1. CFe2Ge2LaZr (Cm, no. 8): r²SCAN states at the Fermi level 0.39 per eV per atom
2. Cl8Cs3K3Mn (R-3m, no. 166): r2SCAN+U+rVV10 shifted to the HSE06 gap refractive index at long wavelengths 1.57, electronic permittivity 2.46, refractive index at 589 nm 1.59, birefringence at long wavelengths 0.010, birefringence at 589 nm 0.011, Abbe number 47